DFT results

PET-MAD, harmonic (on a structure that the potential relaxed and DFT didn't) run on monoclinic TlSnS₂ (C2/m) finished: MLIP-predicted lowest ω_opt(Γ) (< 0 if imaginary) = -84 cm-1, MLIP highest zone-center phonon frequency without the non-analytical correction = 238 cm-1, lowest phonon frequency at cell-doubling wavevectors from a machine-learning potential (negative if imaginary) = -91 cm-1, MLIP minimum phonon frequency ω_min (negative if imaginary, otherwise 0) = -91 cm-1, upper limit of the phonon spectrum predicted by an ML potential = 263 cm-1